CaMgSb (space group I4/mmm), Sc substituting for Ca, 1 in 18 by PBEsol → density of states N(E) averaged over approximately E_F ± 0.4 eV 0.240 states/eV per atom
hexagonal CuNiTa (space group P-6m2) by PBEsol+DMFT → maximum PM-phase persistent d-shell moment 0.081 μB, largest instantaneous d-shell magnetic moment 1.036 μB, quasiparticle mass enhancement 1.179
C38-type manganese aluminum germanide, point defect Bi_{Ge}, 1/8 substitution by HISS → density of states N(E) averaged over approximately E_F ± 0.4 eV 0.280 states/eV per atom, near-E_F spin polarization -13.04 %, net spin magnetic moment per cell 30.7 μB, maximum local spin moment 4.151 μB
Pb3SnTe4 (space group Cmmm) by TM → calculated widest DOS gap near the Fermi level E_F 0.473 eV, calculated electronic gap between occupied and empty levels 0.473 eV